Simulation summary

Q: What does RPBE give for interstitial F at the Σ5 (310)[001] symmetric tilt grain boundary in θ-CuAl2 (0.91 nm² per solute atom) (remark: not checked against measurements)?
A: The E_seg,min (bulk interstitial reference in CuAl2, negative = bound) is -0.07 eV.